Calculated properties

Compound  Case  Theory  Remark  log₁₀[r(1 Torr, 25 °C)/s⁻¹] for reaction from the gas phase (r per free site)  log₁₀[r(1 Torr, 250 °C)/s⁻¹] for reaction from the gas phase (r per free site)  log₁₀[r(1 Torr, 600 °C)/s⁻¹] for reaction from the gas phase (r per free site)
α-cristobalite SiO2(101) slab terminated by 4.9 single Si–OH groups per nm² of surface  etch step (*O)SiCl3 + Cl2(g) → *OCl + SiCl4(g) (Cl2 breaking the last Si-O back bond; once the site has reacted with 2 HCl), simulation box with 1.63 nm² in-plane area  transition-state theory on RPBE//r2SCAN+rVV10  r2SCAN+rVV10 missed its lab check on barriers; a lower path may exist; this method's largest rise lies between other states  -42.0  -23.2  -13.0